Calculated properties

With HSE06, we obtain for orthorhombic aluminium sulfide (Al₂S₃) (Pbcn) (constrained to the Ga₂S₃ lattice) a computed energy band gap of 3.56 eV. Measurements on unstrained Al2S3 (P61) find a band gap of 4.1 eV.

With HSE12s, we obtain for tetragonal In₃CuN₂S₂ (P-4m2) a computed energy band gap of 0.18 eV.

Calculations on trigonal Pd₂LaCaSb₂ (P-3m1) (constrained to the BaLaPd₂Sb₂ lattice) with r2SCAN yield a computed energy band gap of 0.00 eV.

With HSE06, we obtain for orthorhombic TiSSe (Pnma) (constrained to the ZrSSe lattice) a computed energy band gap of 1.48 eV.

With r2SCANh, we obtain for monoclinic AuAgS (P2₁/m) (under biaxial strain of -1% in the (100) plane) a computed energy band gap of 0.94 eV.

With HSE06, we obtain for AlBAs2 (P-4m2) (+1.5% biaxial strain in the (001) plane) a computed energy band gap of 1.17 eV.

With HISS, we obtain for orthorhombic Pt₅Mn (Cmmm) (under biaxial strain of -1% in the (010) plane) a computed energy band gap of 0.00 eV.

Calculations on rhombohedral ordered GeS₀.₂Se₀.₄Te₀.₄ (R-3m) with GW (G₀W₀@r2SCAN) (remark: doubtful) yield a computed energy band gap of 0.17 eV.